DFT results

Hf4CN3 (Pm-3m), neutral C vacancy, 32-atom cell; r²SCAN; average outward movement of the atoms coordinating the defect site 0.056 Å; max. displacement of host atoms 0.056 Å
HfO2 (P42/nmc), neutral Hf vacancy, 24-atom supercell at -3% (001) epitaxial strain; PBEsol; average outward movement of the atoms coordinating the defect site 0.054 Å; max. displacement of host atoms 0.247 Å